wurtzite GaN [P63mc], Ca on Ga's site next to interstitial F; hybrid DFT (HSE06) (remark: Ca_Ga–F_i can rearrange into a lower defect); transition level above valence band (-1/-2) 1.32 eV; transition level below conduction band (-1/-2) 1.88 eV
alpha-Al2O3 [R-3c], P on Al's site; hybrid DFT (HSE06); transition level above valence band (+2/0) 4.76 eV; transition level below conduction band (+2/0) 3.34 eV; transition level above valence band (0/-1) 6.15 eV; transition level below conduction band (0/-1) 1.94 eV; transition level above valence band (-1/-2) 6.21 eV; transition level below conduction band (-1/-2) 1.89 eV
orthorhombic strontium orthogermanate [#33], point defect Cl_{O}, site 4a: 0.14 0.33 0.61; DD-RSH-CAM; transition level above valence band (+1/-1) 5.68 eV; transition level below conduction band (+1/-1) 1.71 eV
monoclinic Mg3TeSe2 [#9], point defect Te_{i}; r2SCAN+rVV10 with HSE06 band edges; transition level above valence band (+2/0) 1.02 eV; transition level below conduction band (+2/0) 2.23 eV; transition level above valence band (0/-2) 2.89 eV; transition level below conduction band (0/-2) 0.36 eV
alpha-quartz silicon(IV) oxide, nearest-neighbor Ga_{Si}–Cu_{i} pair; DFT (r2SCAN) (remark: the host may rearrange around Ga_Si–Cu_i(-2)); transition level above valence band (0/-2) 5.74 eV
wurtzite aluminium nitride, point defect Hf_{Al}; hybrid DFT (HSE06); transition level above valence band (+1/0) 4.94 eV; transition level below conduction band (+1/0) 0.66 eV; transition level above valence band (0/-1) 5.45 eV; transition level below conduction band (0/-1) 0.15 eV
orthorhombic Sr3TeS2 [#71], point defect S_{i}; hybrid DFT (HSE06); transition level above valence band (0/-2) 2.31 eV; transition level below conduction band (0/-2) 0.33 eV
4H-carborundum, nearest-neighbor Mg_{Si}–Si_{C} pair; hybrid DFT (HSE06) (remark: Mg_Si–Si_C(+4) may not be converged); transition level above valence band (+4/+3) 0.68 eV; transition level below conduction band (+4/+3) 2.46 eV
wurtzite zinc monoxide, nearest-neighbor In_{Zn}–N_{O} pair; DFT (r2SCAN); transition level above valence band (+1/0) -0.03 eV
tetragonal Sn2ZnMgAs4 [#82], point defect V_{Zn}; r2SCAN+rVV10 with HSE06 band edges (remark: further charges may be stable); transition level above valence band (0/-2) 0.33 eV; transition level below conduction band (0/-2) 0.65 eV
Ga7BN8 [Cm], interstitial H; hybrid DFT (HSE06); transition level above valence band (+1/-1) 2.72 eV; transition level below conduction band (+1/-1) 0.70 eV
h-BN [P63/mmc], B on N's site next to a vacancy of N; PBE0 (remark: B_N–v_N(-2) has rearranged away from the named sites; B_N–v_N(-3) has rearranged away from the named sites; B_N–v_N(-3) may not be converged; at or just beyond a band edge in HSE06); transition level above valence band (-2/-3) 6.03 eV; transition level below conduction band (-2/-3) 0.27 eV
orthorhombic GaInBa2O5 [#74], point defect Si_{Ga}; hybrid DFT (HSE06); transition level above valence band (+1/0) 2.89 eV; transition level below conduction band (+1/0) 0.01 eV
parawollastonite (monocalcium silicate) [#14], point defect O_{i}; r2SCAN with HSE06 band edges; transition level above valence band (+2/+1) 0.41 eV; transition level below conduction band (+2/+1) 6.30 eV; transition level above valence band (+1/0) 1.23 eV; transition level below conduction band (+1/0) 5.48 eV; transition level above valence band (0/-1) 3.12 eV; transition level below conduction band (0/-1) 3.59 eV
monoclinic hafnium(IV) oxide [#14], point defect Ag_{Hf}; DD-RSH-CAM; transition level above valence band (+1/0) 0.62 eV; transition level below conduction band (+1/0) 6.25 eV; transition level above valence band (0/-1) 1.56 eV; transition level below conduction band (0/-1) 5.31 eV; transition level above valence band (-1/-2) 2.31 eV; transition level below conduction band (-1/-2) 4.56 eV
tetragonal germanium disulphide [#137], point defect S_{Ge}; hybrid DFT (HSE06); transition level above valence band (+2/+1) 0.09 eV; transition level below conduction band (+2/+1) 2.18 eV; transition level above valence band (+1/0) 1.00 eV; transition level below conduction band (+1/0) 1.27 eV; transition level above valence band (0/-1) 1.27 eV; transition level below conduction band (0/-1) 0.99 eV